2-atom copper cluster adsorbed on the hydrogen-passivated Si0.5Ge0.5(100)-(2×1) surface (one H on every dimer atom) / r2SCAN+rVV10 (remark: this method missed its lab check; reactions weren't searched for, so a lower one may exist) / energy of the surface-bond-breaking configuration relative to the lowest-energy intact configuration -0.97 eV
gaseous Hf(NH2)4, name: tetraamidohafnium / binary-encounter-Bethe (BEB) theory on Hartree-Fock orbitals with an ωB97M-V threshold (remark: not checked against measurements; Hartree-Fock's electronic state may differ from DFT's) / total electron-impact ionization cross section at 10 eV 0.286 Å² / total electron-impact ionization cross section at 12 eV 1.20 Å² / total electron-impact ionization cross section at 15 eV 2.81 Å² / total electron-impact ionization cross section at 20 eV 6.01 Å² / total electron-impact ionization cross section at 30 eV 10.4 Å² / total electron-impact ionization cross section at 50 eV 14.1 Å²